First-principles data

[r²SCAN+rVV10] vitreous GeS₂, reaction Ge-S + H2S → Ge-SH + H-S of one molecule with one Ge-S bond, product state, one 2.42 Å Ge–S bond chosen for a low-energy product, attacked Ge bonded to 2 S, leaving S bonded to 2 Ge at 89° to the reacting bond (remark: a learned potential made the glass; other bonds change too; the search may have missed a lower form): Ge–S distance (attacked atom to leaving atom) = 5.40 Å, d(Ge–S) between the attacked atom and the S from the molecule = 2.29 Å, distance between the attacking molecule's sulfur and the transferring hydrogen = 4.60 Å, separation between the departing sulfur and the hydrogen being transferred = 1.36 Å